Computed values

Compound & Symmetry & System & Theory & Remark & Result \\
\hline
trigonal InAl₂P₃ & P3m1 & germanium incorporated on the aluminum sublattice (Ge_Al) (site 4 of 4), site fraction 1/16 & PBEsol+D3(BJ) & doubtful: the moment doesn't fit the electron count, so bands are partly filled on this k-mesh & calculated energy separation between the highest filled and lowest empty states 0.000 eV \\
rhombohedral LaGaO3 & R-3c & Ru substituting for Ga, 1 in 8 & HSE06 & - & calculated energy separation between the highest filled and lowest empty states 2.215 eV; total magnetization of the cell 1 μB; largest single-site spin moment (m_max) 0.829 μB \\
monoclinic Sr₂PrSbO₆ & P2₁/c & - & HSE06 & - & calculated energy separation between the highest filled and lowest empty states 4.171 eV; largest single-site spin moment (m_max) 1.895 μB \\
tetragonal MgBi₂O₆ & P4₂/mnm & chromium incorporated on the magnesium sublattice (Cr_Mg), site fraction 1/4 & PBEsol & doubtful: the moment doesn't fit the electron count, so bands are partly filled on this k-mesh & calculated energy separation between the highest filled and lowest empty states 0.000 eV \\
rhombohedral Y₃ScO₆ & R-3 & manganese incorporated on the scandium sublattice (Mn_Sc) (site 2 of 2), site fraction 1/4 & HSE06 & - & calculated energy separation between the highest filled and lowest empty states 3.379 eV; total magnetization of the cell 2 μB; largest single-site spin moment (m_max) 1.972 μB \\
trigonal In₅GaP₂As₄ & P3m1 & neutral arsenic-on-phosphorus antisite defect (As_P) (next to 4 In), 36-site supercell & MS-PBEl & - & calculated energy separation between the highest filled and lowest empty states 0.000 eV \\
trigonal GaAlAsSb & P3m1 & selenium incorporated on the antimony sublattice (Se_Sb) (next to 4 Ga), site fraction 1/9 & PBEsol & - & calculated energy separation between the highest filled and lowest empty states 0.000 eV \\
monoclinic Rb₂FeI₄ & P2₁ & - & HSE06+SOC & - & calculated energy separation between the highest filled and lowest empty states 3.271 eV; largest single-site spin moment (m_max) 3.562 μB; maximum absolute m_orb over all atomic sites 0.143 μB \\
ZrIBr2 & Amm2 & S substituting for Br (site 1 of 3), 1 in 16 & HSE06+D3(BJ) & - & calculated energy separation between the highest filled and lowest empty states 0.000 eV \\
tetragonal CdSnAs₂ & P-4m2 & neutral tin monovacancy (V_Sn), 32-site supercell & HSE06 & - & calculated energy separation between the highest filled and lowest empty states 0.000 eV \\
triclinic ordered GaP₀.₅Sb₀.₅ & P1 & neutral phosphorus-on-gallium antisite defect (P_Ga) (site 5 of 6), 24-site supercell & r2SCAN & - & calculated energy separation between the highest filled and lowest empty states 0.000 eV \\
rhombohedral In₂Ga₅Sb₇ & R3m & neutral antimony monovacancy (V_Sb) (site 1 of 7), 42-site supercell & r2SCAN+D3(BJ)-ATM & - & calculated energy separation between the highest filled and lowest empty states 0.000 eV \\
tetragonal Ag₃Hg₂In₃Te₈ & P-4 & cadmium incorporated on the mercury sublattice (Cd_Hg) (site 1 of 2), site fraction 1/4 & WC & - & calculated energy separation between the highest filled and lowest empty states 0.044 eV \\
monoclinic YLuO₃ & Cm & nitrogen incorporated on the oxygen sublattice (N_O) (site 7 of 9), site fraction 1/18 & revPBE0 & - & calculated energy separation between the highest filled and lowest empty states 3.102 eV; total magnetization of the cell 1 μB \\
trigonal Ga₆As₅Sb & P3m1 & neutral arsenic monovacancy (V_As) (site 2 of 5), 36-site supercell & HISS & doubtful: the moment doesn't fit the electron count, so bands are partly filled on this k-mesh & calculated energy separation between the highest filled and lowest empty states 0.000 eV; total magnetization of the cell 1.999 μB; largest single-site spin moment (m_max) 0.182 μB \\
CeFe4As12 & Im-3 & neutral N interstitial, 34-atom cell & r2SCAN & - & calculated energy separation between the highest filled and lowest empty states 0.000 eV \\
rhombohedral ordered Cs₂S₀.₅Se₀.₅ & R-3m & phosphorus incorporated on the sulfur sublattice (P_S), site fraction 1/4 & TASK & - & calculated energy separation between the highest filled and lowest empty states 1.055 eV \\
monoclinic Zn₂Sn₂NAs₃ & C2 & silicon incorporated on the arsenic sublattice (Si_As) (site 1 of 2), site fraction 1/12 & PBEsol & doubtful: the moment doesn't fit the electron count, so bands are partly filled on this k-mesh & calculated energy separation between the highest filled and lowest empty states 0.000 eV \\
trigonal InGa₆AlN₈ & P3m1 & neutral nitrogen monovacancy (V_N) (site 7 of 8), 48-site supercell & B1WC & - & calculated energy separation between the highest filled and lowest empty states 0.000 eV \\
orthorhombic In₂NP & Pmm2 & antimony incorporated on the nitrogen sublattice (Sb_N) (site 2 of 2), site fraction 1/6 & HISS+SOC & - & calculated energy separation between the highest filled and lowest empty states 0.044 eV \\
AgC4N3 & Ima2 & Pd substituting for Ag, 1 in 4 & HSE06+D3(BJ) & - & calculated energy separation between the highest filled and lowest empty states 2.401 eV; total magnetization of the cell 1 μB; largest single-site spin moment (m_max) 0.755 μB \\
Mg2C3 & Pnnm & Ni substituting for Mg, 12.5% Ni & DD-PBE0 & - & calculated energy separation between the highest filled and lowest empty states 1.490 eV; total magnetization of the cell 2 μB; largest single-site spin moment (m_max) 1.425 μB \\
monoclinic In₆P₄AsSb & C2 & neutral phosphorus monovacancy (V_P) (site 4 of 4), 36-site supercell & HSE12s & - & calculated energy separation between the highest filled and lowest empty states 0.000 eV; largest single-site spin moment (m_max) 0.144 μB \\
RbLaSiC4N8 & I-4 & neutral N vacancy (3-fold site), 30-atom cell & DD-r2SCANH & - & calculated energy separation between the highest filled and lowest empty states 3.184 eV; total magnetization of the cell 1 μB; largest single-site spin moment (m_max) 0.234 μB \\
Hg2AsCl2 & C2/m & neutral As vacancy (site 2 of 2), 40-atom cell & r2SCAN+D3(BJ) & - & calculated energy separation between the highest filled and lowest empty states 0.000 eV \\
tetragonal Cu₂ZnSnS₄ & I-42m & bismuth incorporated on the sulfur sublattice (Bi_S), site fraction 1/16 & WC & - & calculated energy separation between the highest filled and lowest empty states 0.000 eV \\
LiLuPdGe & F-43m & neutral Pd vacancy, 32-atom cell & HSE06 & - & calculated energy separation between the highest filled and lowest empty states 0.171 eV \\
2H-WTe2 & P63/mmc & As substituting for W, 1 in 8 & PBEsol & - & calculated energy separation between the highest filled and lowest empty states 0.000 eV \\
tetragonal ordered Sc₀.₅Al₀.₅N & P4mm & titanium incorporated on the scandium sublattice (Ti_Sc) (site 1 of 3), site fraction 1/12 & r2SCAN & - & calculated energy separation between the highest filled and lowest empty states 0.000 eV \\
naquite (FeSi) & - & vanadium incorporated on the silicon sublattice, site fraction 1/16 & r2SCAN & doubtful: the moment doesn't fit the electron count, so bands are partly filled on this k-mesh & calculated energy separation between the highest filled and lowest empty states 0.000 eV \\
triclinic Na₂SVO₄F₃ & P-1 & - & HISS & - & calculated energy separation between the highest filled and lowest empty states 4.871 eV; largest single-site spin moment (m_max) 1.650 μB \\
trigonal Sn₃SeTe₂ & P-3m1 & chlorine incorporated on the selenium sublattice (Cl_Se), site fraction 1/4 & LDA & - & calculated energy separation between the highest filled and lowest empty states 0.000 eV \\